## amorphous oxide of In and Ga in the atomic ratio 2:1, Ga atom (bonded to 4 O; 3.96 Å from the defect) at an O vacancy (charge 0; the missing O was bonded to 4 In; nearest metals In at 1.8 Å, In at 1.9 Å, In at 2.4 Å, In at 2.5 Å and Ga at 3.5 Å)
LAK on r2SCAN geometries results
remark: such values missed their lab check; a learned potential made the glass
quadrupole interaction constant C_Q of the ⁷¹Ga nucleus: -24.4 MHz

## amorphous La2Hf2O7, reaction Hf-O + H2 → Hf-H + H-O of one molecule with one Hf-O bond, at one 2.15 Å bond picked for a low transition state and for a low product, with the attacked Hf bonded to 6 O, and the leaving O to 2 Hf and 2 La at angles of 90°, 123° and 126° to the bond
PBE0-D3(BJ) on r2SCAN+rVV10 geometries results
remark: not checked against measurements; a learned potential made the glass; other bonds change too; the search is unsure in glasses with a metal; the energy may include a settling of the glass
reactant complex energy with respect to the isolated molecule and the empty glass: 0.35 eV

## gaseous IrCp(vtms), name: (cyclopentadienyl)(vinyltrimethylsilane)iridium
ωB97X-D3(BJ) results
zero-point energy: 6.573 eV

## GaN(0001) surface with 75% of the surface Ga sites terminated by OH and 25% by H2O, band of the O-H stretch of weakly hydrogen-bonded OH bonded to Ga (the lower in wavenumber of 2 such; 5 modes per cell), 1.0 nm² per periodic cell
r2SCAN+rVV10 results
remark: not checked against measurements; the slab has an unscreened polarization field
IR intensity per cell with the field normal to the surface: 33 km/mol

## Al(CH2CHCH2)Cl(a) → AlCl(a) + CH2CHCH2(a) at the Al-terminated Ni2Al3(10-11) surface
RPBE//rev-vdW-DF2 results
transition-state energy relative to the adsorbed reactant: 0.58 eV

## amorphous oxide of Ga and Zn in the atomic ratio 1:5, O atom (neighbours Zn at 1.91 Å (which has 4 O), Zn at 1.92 Å (4 O), Zn at 2.06 Å (4 O), Zn at 2.08 Å (5 O)), defect-free, melt-quenched sample 5, broadened by 1 eV, energy scale aligned to the experimental peak of ZnO
LAK with a full core hole on r2SCAN geometries results
remark: not checked against measurements; a learned potential made the glass
O K-edge σ_abs at peak 1 of 2: 0.94 Mb
σ_abs at O K-edge peak 2 of 2: 0.79 Mb

## VSi2 (space group P6_222), V_Si–B complex, B coordinated by 5 Si and 5 V, vacancy formation energy included, B referenced to α-rhombohedral boron and removed Si to elemental Si
PBEsol on rescaled r2SCAN geometries results
remark: not checked against measurements
solution energy without ZPE correction: 1.42 eV

## 10-cation-layer free-standing (110) slab of NaCl-type AlN (Fm-3m), 2×2 slab model with a 46 Å² cross section, 2 HF added to each of its two faces
r2SCAN+rVV10 results
remark: not checked against measurements
interlayer separation Δz between cation planes 1 and 2 (plane 1 at the surface, two-face average): 1.276 Å
interlayer separation Δz between cation planes 2 and 3 (plane 1 at the surface, two-face average): 1.507 Å
interlayer separation Δz between cation planes 3 and 4 (plane 1 at the surface, two-face average): 1.389 Å
interlayer separation Δz between cation planes 4 and 5 (plane 1 at the surface, two-face average): 1.446 Å
interlayer separation Δz between cation planes 5 and 6 (plane 1 at the surface, two-face average): 1.409 Å

## interstitial H in amorphous In-Ga oxide (In:Ga = 3:1), 180-atom sample no. 8
r2SCAN + transition-state theory results
remark: a learned potential made the glass; the activation energy is too high, to judge by measurements
base-10 logarithm of the defect diffusivity in cm²/s at 100 °C in the +1 charge state: -20.4
base-10 logarithm of the defect diffusivity in cm²/s at 200 °C in the +1 charge state: -16.4
base-10 logarithm of the defect diffusivity in cm²/s at 300 °C in the +1 charge state: -13.8
base-10 logarithm of the defect diffusivity in cm²/s at 400 °C in the +1 charge state: -11.9

## IrO2 (space group P4_2/mnm), Rh dissolved, Δμi ≤ 0 and vacancy E_f ≥ 0 as the only bounds on the rich limits, no limits from other compounds
RPBE on r2SCAN geometries results
remark: the same calculation in r2SCAN missed its lab check
Q (V_Ir mechanism, equilibrium, Ir-rich, from the most stable site): 6.10 eV
equilibrium Ea for Ir-vacancy-assisted diffusion from the ground-state site, O-rich: 4.28 eV

## metal-ferroelectric-metal stack of (001)-oriented P4mm PbTiO3 and Al(001) electrodes at zero bias, 16 cation planes thick, ending in TiO2 below and PbO above, fcc Al strained to fit the film, abrupt single-domain model, polarized away from the top interface, planes counted from the interface that the polarization points away from
r2SCAN+rVV10 results
remark: not checked against measurements; an electrode reconstructed
average atoms-in-molecules (AIM) charge per cation in cation layer 7: 1.43 e
average atoms-in-molecules (AIM) charge per cation in cation layer 8: 2.30 e
average atoms-in-molecules (AIM) charge per cation in cation layer 9: 1.43 e
average atoms-in-molecules (AIM) charge per cation in cation layer 10: 2.29 e
average atoms-in-molecules (AIM) charge per cation in cation layer 11: 1.43 e
average atoms-in-molecules (AIM) charge per cation in cation layer 12: 2.28 e

## NbSi2 (space group P6_222), Ge on the Si site (Ge_Si)
RPBE on r2SCAN geometries results
remark: not checked against measurements
solution energy of Ge relative to bulk Ge and bulk Si: 0.44 eV